InFe8 (I4/mmm) by DFT (PBEsol) => elastic constant C13 121.5 GPa, elastic constant C33 217.7 GPa, elastic constant C44 115.9 GPa, largest spin moment on one atom 2.391 μB, Poisson's ratio (Hill average) 0.284, longitudinal speed of sound in a polycrystal 5.529 km/s